When NaAg3Li4S4 (space group #215) ((001) in-plane biaxial strain of +1%) is calculated with GGA-PBE, the mass per unit volume is 3.714 g/cm3, the mean nearest-neighbour distance is 2.620 Å, the shortest Li nearest-neighbour distance is 2.595 Å, the maximum first-shell Li–neighbour separation r_max is 2.646 Å and the lattice strain Δd/d0 of the (001) planes is -0.897 %.
When In2GaAs3 (space group Cmc21) is calculated with GGA-PBE, the mass per unit volume is 5.269 g/cm3, the mean nearest-neighbour distance is 2.553 Å, the lattice parameter along the a axis is 12.78 Å, the cell parameter along the b axis is 7.383 Å, the c lattice constant is 7.002 Å and the As-site bond length averaged over the 4 nearest neighbours is 2.618 Å.
When Hf2NbTiO8 (space group P-4m2) is calculated with GGA-PBE, the mass per unit volume is 7.986 g/cm3, the mean nearest-neighbour distance is 2.016 Å, the lattice parameter along the a axis is 3.542 Å, the c lattice constant is 10.37 Å and the Nb-site bond length averaged over the 4 nearest neighbours is 2.003 Å.
We ran GGA-PBEsol on MnZn2S3 (space group #119) and found that its mass per unit volume is 4.038 g/cm3, its mean nearest-neighbour distance is 2.321 Å, its lattice parameter along the a axis is 3.768 Å, its c lattice constant is 16.33 Å and its Zn-site bond length averaged over the 4 nearest neighbours is 2.318 Å.